Relaxed structures from a DFT study of a free-standing (001) film of 6 cation layers cut from monoclinic (P21/c) ZrO2; 2×1 cell, bare, doped with 1 Be for Zr and 1 O vacancy per 54 Å² cell

They can include metastable forms, forms that only their symmetry keeps from distorting, and reference structures, such as a clean host or a free molecule. Many lattices were held, and may come from another functional. Learned potentials proposed many of the starting structures, and made any amorphous part.

A film (1 Be, 47 O and 23 Zr atoms), relaxed in r2SCAN+rVV10:
71
Lattice="10.2594 0 0 0 5.2336 0 0 0 29.3" pbc="T T F"
O 9.229 1.485 7.004
O 6.88 4.346 7.016
O 4.014 4.389 7.052
O 1.06 4.075 7.198
Zr 8.031 0.347 8.025
Zr 5.492 3.402 7.991
Zr 0.083 2.684 8.142
Zr 2.548 4.862 8.272
O 6.682 1.766 8.593
O 1.614 1.474 8.658
O 8.987 4.003 9.136
O 3.897 3.611 9.45
O 3.847 0.944 9.587
O 9.11 1.355 9.683
O 6.363 4.127 9.743
O 1.251 3.844 9.862
Zr 2.612 2.299 10.506
Zr 7.587 2.511 10.484
Zr 9.999 5.008 10.837
Zr 4.812 4.991 10.911
O 6.356 1.168 11.341
O 1.237 1.07 11.397
O 8.442 3.923 11.793
O 3.287 3.858 11.944
O 3.687 1.274 12.197
O 8.795 1.32 12.221
O 0.576 4.126 12.606
O 5.781 4.082 12.584
Zr 7.286 0.224 13.133
Zr 2.132 0.178 13.164
Zr 4.415 2.819 13.528
Zr 9.548 2.813 13.506
O 0.845 1.516 14.046
O 5.981 1.517 14.013
O 8.029 3.944 14.448
O 2.874 3.928 14.532
O 3.268 1.276 14.813
O 8.387 1.286 14.845
O 0.177 3.694 15.283
O 5.294 3.675 15.272
Zr 1.723 2.385 15.8
Zr 6.836 2.371 15.798
Zr 4.006 5.003 16.176
Zr 9.151 4.998 16.152
O 5.566 1.053 16.706
O 0.36 1.153 16.753
O 2.46 3.911 17.142
O 7.641 3.869 17.065
O 2.834 1.336 17.43
O 7.951 1.252 17.49
O 4.926 4.087 17.897
O 10.073 4.08 17.939
Zr 6.463 0.114 18.455
Zr 1.311 0.252 18.499
Zr 8.855 2.705 18.727
Zr 3.503 2.88 18.806
O 4.941 1.312 19.428
O 10.031 1.127 19.508
O 7.338 3.795 19.606
O 2.362 4.276 19.737
O 2.37 1.571 20.035
O 7.407 1.119 20.214
O 4.704 3.796 20.534
O 9.706 3.299 20.632
Zr 3.776 0.351 20.827
Be 10.123 1.839 20.959
Zr 6.168 2.542 21.17
Zr 8.545 4.835 21.265
O 9.725 0.901 22.073
O 4.895 1.315 22.121
O 7.241 3.748 22.296

A film (1 Be, 47 O and 23 Zr atoms), relaxed in r2SCAN+rVV10:
71
Lattice="10.2594 0 0 0 5.2336 0 0 0 29.3" pbc="T T F"
O 9.176 1.444 7
O 3.964 4.346 7.035
O 6.831 4.306 7.007
O 1.003 4.037 7.187
Zr 7.98 0.306 8.021
Zr 5.442 3.358 7.976
Zr 0.033 2.644 8.135
Zr 2.497 4.822 8.255
O 1.572 1.439 8.631
O 6.63 1.723 8.587
O 8.935 3.961 9.134
O 3.848 3.569 9.429
O 3.801 0.901 9.57
O 9.058 1.313 9.683
O 6.313 4.084 9.732
O 1.197 3.799 9.851
Zr 2.565 2.261 10.486
Zr 7.531 2.467 10.481
Zr 9.942 4.965 10.832
Zr 4.764 4.95 10.894
O 6.305 1.125 11.339
O 1.195 1.017 11.362
O 8.387 3.875 11.796
O 3.24 3.817 11.916
O 3.643 1.236 12.178
O 8.74 1.273 12.231
O 5.733 4.034 12.573
O 0.515 4.097 12.609
Zr 2.085 0.139 13.134
Zr 7.23 0.175 13.142
Zr 4.374 2.773 13.511
Zr 9.483 2.779 13.504
O 0.807 1.504 13.991
O 5.925 1.454 14.021
O 2.84 3.9 14.488
O 7.959 3.9 14.466
O 3.212 1.253 14.789
O 8.347 1.234 14.874
O 0.089 3.612 15.302
O 5.262 3.631 15.269
Zr 1.636 2.326 15.764
Zr 6.819 2.325 15.822
Zr 3.999 4.985 16.098
Zr 9.067 4.941 16.206
O 0.406 0.974 16.677
O 5.5 1.068 16.709
O 7.604 3.756 17.113
O 2.429 3.882 17.065
O 2.8 1.295 17.425
O 7.912 1.207 17.59
O 4.794 4.2 17.894
O 10.027 4.054 17.954
Zr 1.365 0.044 18.426
Zr 6.202 0.268 18.622
Zr 3.5 2.795 18.679
Zr 8.684 2.762 18.805
O 5.209 1.91 19.339
O 0.021 1.336 19.377
O 7.469 4.198 19.641
O 2.068 3.779 19.692
O 2.687 1.246 20.12
O 7.608 1.6 20.363
O 4.999 4.739 20.441
O 9.791 3.627 20.64
Be 4.273 0.902 20.772
Zr 0.963 2.226 20.911
Zr 6.09 3.12 21.136
Zr 8.644 5.22 21.252
O 4.763 1.918 21.852
O 10.2 1.035 22.076
O 7.369 4.205 22.3

A film (1 Be, 47 O and 23 Zr atoms), relaxed in r2SCAN+rVV10:
71
Lattice="10.2594 0 0 0 5.2336 0 0 0 29.3" pbc="T T F"
O 9.238 1.462 6.999
O 6.878 4.316 7.03
O 4.014 4.35 7.056
O 1.051 4.066 7.208
Zr 8.045 0.319 8.019
Zr 5.493 3.365 8.003
Zr 0.09 2.659 8.146
Zr 2.552 4.84 8.274
O 1.637 1.463 8.641
O 6.695 1.732 8.587
O 8.984 3.968 9.147
O 3.897 3.593 9.455
O 3.861 0.923 9.587
O 9.127 1.32 9.677
O 6.359 4.076 9.762
O 1.247 3.814 9.872
Zr 2.619 2.277 10.505
Zr 7.602 2.477 10.482
Zr 9.995 4.98 10.848
Zr 4.816 4.967 10.916
O 6.374 1.129 11.327
O 1.252 1.028 11.375
O 8.433 3.89 11.808
O 3.281 3.835 11.947
O 3.696 1.256 12.199
O 8.809 1.292 12.217
O 0.557 4.125 12.643
O 5.759 4.086 12.618
Zr 7.29 0.2 13.133
Zr 2.138 0.157 13.158
Zr 4.404 2.798 13.539
Zr 9.546 2.78 13.519
O 0.877 1.528 14.005
O 6.007 1.532 13.972
O 2.853 3.916 14.54
O 8.005 3.911 14.473
O 8.404 1.241 14.843
O 3.274 1.264 14.819
O 5.265 3.622 15.314
O 0.113 3.574 15.355
Zr 1.707 2.325 15.817
Zr 6.865 2.363 15.776
Zr 9.112 4.948 16.188
Zr 4.001 4.991 16.156
O 5.599 1.007 16.603
O 0.477 0.927 16.651
O 7.572 3.833 17.119
O 2.445 3.883 17.147
O 2.843 1.317 17.49
O 7.97 1.267 17.509
O 9.962 4.098 17.995
O 4.8 4.249 17.965
Zr 1.372 0.047 18.447
Zr 6.346 0.284 18.478
Zr 8.648 2.788 18.807
Zr 3.523 2.877 18.844
O 5.184 1.757 19.242
O 10.242 1.36 19.295
O 1.865 3.67 19.715
O 7.249 4.051 19.674
O 2.565 1.086 20.202
O 7.517 1.397 20.253
O 4.447 4.141 20.567
O 9.592 3.51 20.675
Be 3.979 0.413 20.89
Zr 0.817 2.115 20.912
Zr 5.905 2.781 21.116
Zr 8.403 5.029 21.307
O 4.775 1.375 21.811
O 9.99 0.9 22.02
O 7.124 3.946 22.301

A film (1 Be, 47 O and 23 Zr atoms), relaxed in r2SCAN+rVV10:
71
Lattice="10.2594 0 0 0 5.2336 0 0 0 29.4" pbc="T T F"
O 9.274 1.304 7.028
O 6.952 4.174 7
O 4.093 4.286 7.058
O 1.157 3.851 7.194
Zr 8.065 0.177 8.048
Zr 5.55 3.246 7.97
Zr 0.131 2.508 8.156
Zr 2.604 4.686 8.28
O 6.71 1.6 8.617
O 1.625 1.263 8.704
O 9.06 3.856 9.118
O 3.948 3.414 9.428
O 3.873 0.76 9.631
O 9.133 1.199 9.721
O 6.423 3.983 9.712
O 1.309 3.668 9.871
Zr 2.655 2.127 10.535
Zr 7.596 2.335 10.511
Zr 10.068 4.844 10.827
Zr 4.865 4.795 10.907
O 1.281 0.917 11.446
O 6.383 0.983 11.376
O 8.537 3.742 11.759
O 3.374 3.648 11.922
O 3.736 1.059 12.271
O 8.818 1.135 12.266
O 5.892 3.818 12.508
O 0.658 3.942 12.602
Zr 2.17 5.23 13.215
Zr 7.343 5.232 13.17
Zr 4.538 2.606 13.508
Zr 9.601 2.639 13.478
O 0.881 1.346 14.089
O 6.053 1.265 14.079
O 8.085 3.691 14.368
O 3.044 3.758 14.458
O 8.533 1.095 14.932
O 3.284 1.108 14.97
O 5.529 3.592 15.169
O 0.273 3.645 15.29
Zr 1.725 2.307 15.785
Zr 7.062 2.263 15.827
Zr 4.278 4.803 16.057
Zr 9.4 4.978 16.358
O 5.548 1.178 16.708
O 0.715 1.088 17.033
O 2.826 3.499 17.007
O 7.961 3.715 17.013
O 7.983 1.25 17.609
O 5.032 4.306 17.89
O 10.197 4.209 18.155
Be 0.81 0.312 18.633
Zr 6.201 0.572 18.618
Zr 8.808 2.886 18.876
Zr 3.375 3.606 18.991
O 2.326 0.083 19.175
O 4.795 1.921 19.396
O 7.313 4.217 19.535
O 10.094 1.246 19.657
O 7.333 1.601 20.229
O 2.339 2.637 20.408
O 4.634 4.511 20.461
O 9.605 3.657 20.749
Zr 3.462 0.941 21.003
Zr 5.985 3.029 21.084
Zr 8.369 5.211 21.243
Zr 0.543 2.048 21.395
O 1.873 0.709 22.092
O 4.811 1.882 22.116
O 7.051 4.198 22.25
O 9.341 1.199 22.4

A film (1 Be, 47 O and 23 Zr atoms), relaxed in r2SCAN+rVV10:
71
Lattice="10.2594 0 0 0 5.2336 0 0 0 29.2" pbc="T T F"
O 8.988 1.438 7.003
O 6.65 4.296 7.01
O 3.787 4.362 7.057
O 0.844 4.005 7.188
Zr 7.787 0.305 8.024
Zr 5.256 3.361 7.987
Zr 10.105 2.636 8.141
Zr 2.31 4.813 8.277
O 6.43 1.717 8.603
O 1.354 1.408 8.684
O 8.76 3.97 9.119
O 3.66 3.553 9.448
O 3.595 0.89 9.608
O 8.858 1.317 9.686
O 6.13 4.092 9.737
O 1.024 3.803 9.853
Zr 2.371 2.253 10.523
Zr 7.332 2.459 10.49
Zr 9.764 4.962 10.824
Zr 4.574 4.934 10.916
O 0.979 1.048 11.433
O 6.098 1.13 11.377
O 8.228 3.858 11.77
O 3.071 3.798 11.944
O 3.445 1.214 12.219
O 8.545 1.245 12.222
O 0.38 4.03 12.549
O 5.572 4.004 12.566
Zr 1.891 0.114 13.165
Zr 7.034 0.173 13.15
Zr 9.333 2.752 13.468
Zr 4.203 2.763 13.55
O 0.547 1.357 14.123
O 5.738 1.435 14.104
O 7.842 3.891 14.399
O 2.665 3.895 14.511
O 3.026 1.252 14.828
O 8.154 1.271 14.842
O 0.005 3.684 15.185
O 5.125 3.689 15.244
Zr 1.468 2.335 15.797
Zr 6.664 2.39 15.837
Zr 8.985 5.009 16.101
Zr 3.783 4.952 16.17
O 5.127 1.289 16.843
O 0.001 1.369 16.938
O 7.445 4.013 16.923
O 2.614 3.475 17.037
O 2.414 0.862 17.45
O 7.753 1.343 17.494
O 10.157 4.173 17.746
O 4.87 4.144 17.921
Be 0.836 0.32 17.977
Zr 3.878 2.358 18.234
Zr 9.295 2.495 18.647
Zr 6.535 5.216 18.588
O 0.375 0.911 19.423
O 5.45 1.579 19.439
O 7.861 3.83 19.435
O 3.052 2.18 20.045
O 7.968 1.234 20.147
O 0.041 3.324 20.391
O 5.533 4.374 20.489
Zr 6.721 2.768 21.032
Zr 9.1 4.901 21.011
Zr 4.331 0.679 21.075
Zr 1.245 1.727 21.069
O 2.553 0.351 21.802
O 10.113 0.877 22.149
O 7.928 3.826 22.144
O 5.452 1.765 22.197

A film (1 Be, 47 O and 23 Zr atoms), relaxed in r2SCAN+rVV10:
71
Lattice="10.2594 0 0 0 5.2336 0 0 0 29.3" pbc="T T F"
O 6.534 4.111 7.023
O 3.711 4.455 7.093
O 0.756 3.348 7.227
O 8.772 1.068 7.285
Zr 5.05 3.179 7.888
Zr 7.461 0.049 8.288
Zr 2.139 4.37 8.258
Zr 9.895 2.259 8.36
O 6.223 1.625 8.728
O 3.254 2.754 8.942
O 0.817 0.7 9.104
O 8.578 3.68 9.196
O 5.86 4.059 9.636
O 3.275 0.222 9.775
O 0.902 3.351 9.903
O 8.425 0.958 10.162
Zr 2.282 1.848 10.569
Zr 7.078 2.518 10.591
Zr 9.918 4.733 10.763
Zr 4.631 4.854 11.137
O 5.699 1.353 11.515
O 0.7 1.057 11.735
O 3.46 3.223 11.676
O 8.568 3.332 11.791
O 3.249 0.793 12.277
O 5.967 3.738 12.384
O 0.598 3.952 12.518
Zr 4.561 2.273 13.217
Zr 1.67 0.162 13.471
Zr 9.403 3.047 13.66
Be 6.423 4.495 13.75
O 5.556 0.604 14.024
O 2.984 3.95 14.327
O 0.616 1.657 14.413
O 7.904 4.23 14.396
O 3.177 1.372 14.774
O 5.474 3.442 14.85
O 8.342 1.705 14.965
O 0.348 4.245 15.053
Zr 1.944 2.778 15.737
Zr 4.466 5.169 15.71
Zr 9.376 0.329 16.123
Zr 6.993 2.78 16.081
O 5.82 1.159 16.67
O 2.868 4.355 16.94
O 0.426 1.77 17.014
O 8.103 4.226 17.012
O 3.039 1.796 17.268
O 5.491 3.992 17.415
O 8.135 1.577 17.626
O 0.267 4.42 17.758
Zr 1.743 0.529 18.316
Zr 6.665 0.261 18.484
Zr 9.462 2.927 18.62
Zr 3.931 3.199 18.57
O 5.245 1.672 19.265
O 7.858 3.949 19.456
O 0.16 1.192 19.62
O 2.811 4.586 19.55
O 2.664 1.955 19.808
O 5.288 4.315 20.107
O 7.638 1.218 20.225
O 0 3.642 20.528
Zr 4.006 0.674 20.868
Zr 6.512 2.814 20.93
Zr 8.861 5.054 21.135
Zr 1.036 1.97 21.315
O 5.229 1.768 21.966
O 2.475 0.829 22.098
O 7.623 3.925 22.132
O 9.869 1.079 22.277

A film (1 Be, 47 O and 23 Zr atoms), relaxed in r2SCAN+rVV10:
71
Lattice="10.2594 0 0 0 5.2336 0 0 0 29.2" pbc="T T F"
O 9.122 1.602 6.999
O 3.938 4.498 7.03
O 6.778 4.472 7.051
O 0.98 4.17 7.165
Zr 7.935 0.475 8.04
Zr 5.392 3.514 8.017
Zr 10.249 2.803 8.124
Zr 2.466 4.963 8.243
O 1.514 1.572 8.637
O 6.586 1.887 8.633
O 8.886 4.109 9.127
O 3.794 3.716 9.415
O 3.755 1.048 9.583
O 9.021 1.463 9.693
O 1.144 3.944 9.819
O 6.263 4.257 9.802
Zr 2.478 2.396 10.468
Zr 7.524 2.64 10.512
Zr 9.909 5.107 10.835
Zr 4.731 5.135 10.922
O 1.133 1.156 11.404
O 6.18 1.433 11.447
O 3.218 3.958 11.84
O 8.319 4.083 11.79
O 3.529 1.372 12.165
O 8.675 1.487 12.234
O 0.525 4.16 12.535
O 5.57 4.436 12.812
Zr 2.041 0.202 13.198
Zr 7.175 0.487 13.238
Zr 4.274 2.855 13.387
Zr 9.461 2.954 13.538
O 0.778 1.543 14.094
O 5.967 1.995 14.181
O 2.878 3.892 14.402
O 8.069 4.239 14.382
O 3.339 1.353 14.76
O 8.342 1.495 14.907
O 0.244 3.878 15.18
Zr 1.765 2.526 15.738
Be 4.006 0.818 16.106
Zr 6.704 2.3 16.122
Zr 9.157 5.114 16.1
O 5.487 0.659 16.52
O 0.287 1.399 16.929
O 7.81 3.842 16.924
O 2.518 3.848 17.12
O 2.944 1.288 17.168
O 5.34 3.355 17.359
O 7.847 1.164 17.508
O 10.181 4.08 17.789
Zr 1.524 0.088 18.268
Zr 6.372 4.982 18.359
Zr 9.222 2.494 18.566
Zr 3.692 2.837 18.564
O 4.986 1.221 19.195
O 7.622 3.513 19.368
O 10.174 0.802 19.556
O 2.547 4.199 19.629
O 2.405 1.559 19.691
O 5.06 3.899 19.98
O 7.412 0.791 20.091
O 10.014 3.243 20.463
Zr 3.774 0.302 20.799
Zr 6.304 2.375 20.822
Zr 8.621 4.658 21.044
Zr 0.789 1.593 21.249
O 5.066 1.327 21.895
O 7.383 3.513 22.028
O 2.292 0.597 22.07
O 9.639 0.664 22.201

A film (1 Be, 47 O and 23 Zr atoms), relaxed in r2SCAN+rVV10:
71
Lattice="10.2594 0 0 0 5.2336 0 0 0 29.3" pbc="T T F"
O 9.139 1.507 7.036
O 6.834 4.349 7.012
O 3.971 4.456 7.092
O 1.061 3.99 7.202
Zr 5.434 3.428 7.993
Zr 7.93 0.376 8.053
Zr 10.25 2.698 8.181
Zr 2.477 4.851 8.31
O 6.558 1.77 8.655
O 1.429 1.396 8.801
O 8.962 4.094 9.104
O 3.818 3.569 9.468
O 3.727 0.913 9.636
O 8.978 1.424 9.724
O 6.295 4.157 9.729
O 1.197 3.861 9.883
Zr 2.515 2.284 10.549
Zr 7.426 2.493 10.564
Zr 9.951 5.069 10.81
Zr 4.722 4.946 10.942
O 6.254 1.096 11.407
O 1.099 1.18 11.558
O 8.417 3.953 11.746
O 3.211 3.826 11.988
O 3.595 1.217 12.227
O 8.664 1.332 12.233
O 5.759 3.896 12.489
O 0.535 4.122 12.541
Zr 7.256 0.076 13.136
Zr 2.041 0.173 13.243
Zr 9.521 2.821 13.446
Zr 4.318 2.751 13.553
O 5.869 1.291 14.078
O 0.636 1.455 14.262
O 7.866 3.622 14.312
O 2.852 3.921 14.527
O 8.411 0.989 14.834
O 3.144 1.303 14.8
O 0.132 4.047 15.139
O 5.33 3.656 15.21
Be 9.913 0.401 15.357
Zr 6.908 2.248 15.589
Zr 1.443 2.682 15.977
Zr 4.107 5.087 16.03
O 0.24 1.093 16.715
O 5.5 1.187 16.699
O 2.625 4.136 17.077
O 2.754 1.563 17.409
O 7.759 1.824 17.468
O 0.315 3.592 17.822
O 5.08 4.213 17.876
Zr 1.38 0.255 18.296
Zr 6.39 0.481 18.447
Zr 9.112 2.665 18.749
Zr 3.593 3.038 18.756
O 7.76 4.222 19.069
O 4.922 1.489 19.485
O 10.106 0.944 19.604
O 2.404 4.389 19.676
O 2.321 1.714 19.921
O 7.467 1.405 20.133
O 9.857 3.422 20.641
O 4.67 3.898 20.577
Zr 3.621 0.422 21.033
Zr 8.543 4.971 21.011
Zr 6.066 2.579 21.164
Zr 0.738 1.805 21.35
O 7.255 3.914 22.011
O 9.552 0.876 22.248
O 5.035 1.312 22.17
O 2.148 0.744 22.288

A film (1 Be, 47 O and 23 Zr atoms), relaxed in r2SCAN+rVV10:
71
Lattice="10.2594 0 0 0 5.2336 0 0 0 29.1" pbc="T T F"
O 6.685 4.412 6.984
O 8.883 1.557 7.127
O 3.811 4.513 7.072
O 1.023 3.677 7.225
Zr 5.282 3.491 7.945
Zr 7.669 0.426 8.158
Zr 10.005 2.67 8.302
Zr 2.303 4.734 8.305
O 6.292 1.857 8.776
O 8.919 4.26 9.022
O 0.981 1.115 9.116
O 3.629 3.478 9.418
O 3.477 0.847 9.586
O 6.143 4.341 9.641
O 8.671 1.531 9.822
O 1.083 3.789 9.895
Zr 2.305 2.161 10.611
Zr 10.017 0.028 10.695
Zr 7.081 2.594 10.678
Zr 4.492 4.913 10.909
O 5.764 1.235 11.517
O 8.49 4.125 11.644
O 0.549 1.739 11.722
O 3.229 3.493 11.912
O 3.151 0.792 12.208
O 8.167 1.622 12.272
O 5.833 3.796 12.264
O 0.72 4.445 12.478
Be 2.33 4.615 12.864
Zr 9.652 2.934 13.012
Zr 7.156 0.066 13.078
Zr 4.363 2.46 13.396
O 5.73 1.017 14.165
O 8.066 3.79 14.258
O 2.942 3.933 14.277
O 8.378 1.049 14.728
O 3.222 1.375 14.779
O 0.213 3.33 14.903
O 5.393 3.505 14.985
Zr 7.003 2.284 15.649
Zr 1.902 2.529 15.753
Zr 4.284 5.054 15.806
Zr 9.296 4.812 15.904
O 0.606 0.9 16.334
O 5.683 1.122 16.685
O 7.868 3.698 16.893
O 2.741 4.013 16.898
O 2.967 1.431 17.294
O 8.161 1.116 17.366
O 0.113 3.81 17.635
O 5.151 4.072 17.633
Zr 1.535 0.185 18.176
Zr 6.546 0.152 18.35
Zr 9.012 2.615 18.593
Zr 3.771 2.907 18.618
O 10.239 0.981 19.337
O 5.082 1.343 19.318
O 7.517 3.786 19.414
O 2.518 4.258 19.499
O 2.46 1.595 19.738
O 7.598 1.142 20.03
O 4.805 3.781 20.412
O 9.936 3.368 20.465
Zr 3.77 0.33 20.88
Zr 6.256 2.484 20.995
Zr 0.846 1.736 21.12
Zr 8.59 4.788 21.07
O 5.204 1.184 21.978
O 2.273 0.71 22.095
O 9.709 0.796 22.09
O 7.389 3.683 22.116

A film (1 Be, 47 O and 23 Zr atoms), relaxed in r2SCAN+rVV10:
71
Lattice="10.2594 0 0 0 5.2336 0 0 0 29.3" pbc="T T F"
O 5.962 4.851 7.015
O 8.329 1.868 7.197
O 0.354 4.199 7.343
O 3.206 0.109 7.357
Zr 4.513 3.957 7.99
Zr 6.985 0.837 8.159
Zr 9.404 3.059 8.355
Zr 1.628 5.206 8.511
O 5.72 2.366 8.696
O 8.073 4.499 9.114
O 2.771 3.597 9.22
O 0.336 1.568 9.254
O 5.412 4.798 9.674
O 8.028 1.829 9.922
O 0.317 4.142 9.985
O 2.712 1.052 10.173
Zr 6.628 3.246 10.541
Zr 9.256 0.372 10.808
Zr 1.621 2.727 10.801
Zr 4.186 0.296 11.231
O 5.396 1.929 11.517
O 8.068 4.174 11.71
O 3.052 3.857 11.918
O 0.608 1.126 11.975
O 5.637 4.317 12.36
O 8.375 1.298 12.519
O 0.537 3.664 12.465
O 3.385 1.056 13.024
Zr 4.6 2.782 13.412
Zr 1.789 4.963 13.454
Zr 7.223 5.118 13.504
Zr 9.752 2.36 13.614
O 6.005 1.458 14.178
O 8.242 3.611 14.413
O 2.978 3.52 14.472
O 1.057 1.395 14.572
O 5.634 3.819 15.034
O 0.549 4.007 14.991
O 8.468 1.003 15.065
Zr 6.904 2.298 15.916
Zr 1.889 2.737 16.084
Zr 9.497 4.946 16.277
Be 5.109 4.513 16.405
O 5.982 0.617 16.782
O 8.553 3.295 16.936
O 3.452 4.19 17.026
O 0.604 1.213 17.092
O 3.173 1.611 17.221
O 5.874 3.436 17.52
O 0.787 3.761 17.632
O 8.43 0.778 17.788
Zr 2.108 0.139 18.271
Zr 9.626 2.319 18.604
Zr 4.179 2.814 18.625
Zr 6.821 5.069 18.623
O 5.474 1.264 19.37
O 8.09 3.499 19.438
O 0.429 0.592 19.633
O 3.038 4.151 19.623
O 2.921 1.497 19.787
O 5.532 3.908 20.182
O 7.902 0.802 20.311
O 0.212 3.09 20.451
Zr 4.253 0.258 20.936
Zr 6.769 2.382 21.001
Zr 9.154 4.574 21.094
Zr 1.26 1.477 21.29
O 5.486 1.342 22.041
O 7.926 3.478 22.149
O 2.734 0.452 22.15
O 10.141 0.563 22.285
